* Hf5SSe5Te4 [P3m1]: PET-MAD-S 1.6 (machine-learned potential) (remark: doubtful: it includes the strain energy of another functional's geometry) formation energy -1.34 eV atom⁻¹
* In4Al2P5As [P3m1], +1.6% biaxial strain in the (0001) plane, other dimensions held: HSEsol theoretical lowest direct bandgap 1.363 eV
* In3GaBSb5 [R3m]: r2SCAN V/N 30.5 A^3/atom
* Ag7Ni2 [I4/mmm], initial space group: Immm: SOGGA11 V/N 17.0 A^3/atom
* PdCuAsO [P4/nmm]: PBEsol V/N 16.3 A^3/atom
* Zr2FeIr [P4/mmm]: MN15-L magnetic moment 0.21 μB per atom
* TiAl7 [Fm-3m], +2% biaxial (001) strain at constant perpendicular cell length: r2SCAN mean nearest-neighbour (NN) spacing 2.849 Å, shortest Al–neighbor distance in the first coordination shell 2.849 Å, distance from aluminum to the furthest atom in its first coordination sphere 2.877 Å
* K3Rb3H4F2 [C2]: PBEsol V/N 22.6 A^3/atom
* VSn [P6/mmm], ε_biax = +2% in the (10-10) plane: PBEsol+DMFT maximum PM-phase persistent d-shell moment 0.561 μ_B, instantaneous d-shell moment (maximum over sites) 2.014 μ_B, quasiparticle mass enhancement 1/Z 1.617
* C7H9NO2Se [P1], +1.2% uniaxial strain along [001]: HSE06+D3 lattice parameter a 5.170 Å, length of lattice vector b 8.331 Å, c-axis length 10.01 Å, density 1.803 g/cm³, mean nearest-neighbour (NN) spacing 1.186 Å, shortest N–neighbor distance in the first coordination shell 1.022 Å
* Ca3Y [Cmmm]: PET-MAD-S 1.6 (machine-learned potential) V/N 39.7 A^3/atom
* Ag4Ir5 [I4/mmm], in the unit cell of Ag4Cu5: PBEsol mean density of states in a window of roughly ±0.2 eV centred on E_F 0.729 states/eV per atom
* C10H18Br2N4S2Sn [P-1]: HSE06+D3(BJ) theoretical lowest direct bandgap 4.579 eV
* RbNa2MnO4 [I-4], in the unit cell of RbNa2ReO4: rMS-RPBEl maximum local spin moment 1.597 μ_B
* 1T-Gd2CCl2: LDA (remark: doubtful) directionally averaged hole effective mass (harmonic mean) 0.983 mₑ
* TaCo5Zn4 [P4/mmm]: PBEsol magnetic moment 0.10 μB per atom